hexagonal CSTl2V (space group P-6m2, no. 187), substitutional lead impurity at the thallium site, doped with 7.14% lead | PBE | unit-cell parameter a 3.524 Å | lattice parameter c 9.550 Å | doped-site bond distance d_avg, averaged over the 4 nearest neighbours 2.719 Å | relative change in mean atomic volume 0.443 %